Computed values

RhPtAs4 (space group P21/c) | r²SCAN | density: 9.27 g/cm³ | energy above competing phases: 69 meV/atom | cohesive energy: 4.28 eV/atom | states at Fermi level: 0.36 per eV per atom
monoclinic thallium copper palladium sulfide (TlCu6Pd25S14) (space group Pm) | r²SCAN | computed band gap: 0.00 eV
Er3Zn6Si2 (space group R-3m) | r²SCAN (remark: 4f moments left out) | net magnetic moment: 0.00 μB/atom
tetragonal ordered Mg0.5Zn0.5Se (space group P-4m2), (001) surface plane | r²SCAN | surface energy: 0.55 J/m2
orthorhombic NbWCo2BC (space group Pmc21) | PBEsol | density: 11.51 g/cm³ | energy above competing phases: 65 meV/atom | states at Fermi level: 0.20 per eV per atom
Cd2ZnTe3 (space group Cc), (010) surface | r2SCAN+rVV10 | surface energy: 0.39 J/m2
cubic iron silicide (FeSi) (space group Pm-3m), (221) surface plane, spin-restricted | PBEsol | work function: 4.75 eV
HfFeAl (space group Cmcm) | r²SCAN | density: 9.21 g/cm³ | energy above competing phases: 17 meV/atom | cohesive energy: 5.26 eV/atom | states at Fermi level: 0.55 per eV per atom
orthorhombic Ga5Al6SbAs10 (space group Imm2) | HSE06 | computed band gap: 1.31 eV
hexagonal magnesium zinc beryllium telluride (MgZnBeTe3) (space group P61), (11-20) surface plane | r2SCAN+rVV10 | surface energy: 0.43 J/m2
trigonal niobium sulfide (Nb2S3) (space group P-31m) | r²SCAN | bulk modulus: 58 GPa
monoclinic Ca8Mg5Fe2Si16O48 (space group C2) | r2SCAN+U | largest atomic moment: 4.02 μB | magnetisation: 0.00 T | lead of parallel spins over the best other order: -3 meV per magnetic atom
orthorhombic IrPO4 (space group Cmcm) | r²SCAN | volume: 10.9 Å³/atom
calcite-type ZnCO3 | G0W0 with the Bethe-Salpeter equation (from r2SCAN) | energy of the lowest direct exciton by G0W0 and the Bethe-Salpeter equation: 6.13 eV | computed binding energy of the exciton that the optical gap counts: 1.76 eV
triclinic Zr3TeO8 (space group P1), (111) surface plane | r²SCAN | surface energy: 1.10 J/m2
orthorhombic SrAs2Te (space group Cmcm) | r2SCAN+rVV10 | computed band gap: 0.74 eV
monoclinic hafnium zirconium manganese silicide (HfZr3Mn4Si4) (space group Pm) | r²SCAN | computed band gap: 0.00 eV
Ni(NO3)2 (space group P-3) | r2SCAN+U+rVV10 | computed band gap: 3.01 eV
trigonal Ca2Mg7As3P3 (space group P31m) | r²SCAN | formation energy: -1.01 eV/atom
orthorhombic titanium vanadium boride (TiV2B4) (space group Immm) | PBEsol | bulk modulus: 280 GPa
Mn7Ni17Sn8 (space group Fm-3m) | r²SCAN | net magnetic moment: 0.99 μB/atom
monoclinic Be19Sn3Ge20P38 (space group P2) | r2SCANh | computed band gap with spin-orbit coupling: 1.14 eV | density: 3.65 g/cm³ | energy above competing phases: 62 meV/atom
rhombohedral LiZrTiTaC2S2 (space group R3m), spin-restricted | r²SCAN | density: 6.34 g/cm³ | cohesive energy: 6.41 eV/atom | states at Fermi level: 0.18 per eV per atom
cubic nickel gallium tin boride (Ni20GaSn2B6) (space group Fm-3m) | r²SCAN | volume: 10.0 Å³/atom
monoclinic MgNiTi3SnO10 (space group P2/m), (011) surface plane, slab: large | the study of adsorption in HSE06 (starting from r2SCAN's structures) | adsorption energy of O by HSE06: 3.13 eV
trigonal ordered BeSe0.75S0.25 (space group P3m1) | HSE06 | computed band gap: 4.05 eV
rhombohedral CaSiF6 (space group R-3) | HSE06 | computed band gap: 10.15 eV
Y7TcSi8O28 (space group P1) | r²SCAN (remark: the magnetic order is undecided) | largest atomic moment: 2.45 μB | magnetisation: 0.08 T | lead of parallel spins over the best other order: -1 meV per magnetic atom
triclinic Cs5K3BaTi2O9 (space group P-1) | r²SCAN | computed least direct gap: 2.17 eV
Ti5Tc4Co2 (space group Cmcm) | r²SCAN | computed band gap: 0.00 eV
trigonal Zr8B5AsN4 (space group P-3m1) | r²SCAN | net magnetic moment: 0.00 μB/atom
rhombohedral thallium bismuth sulfide (TlBiS2) (space group R-3m) | HSEsol | formation energy: -0.42 eV/atom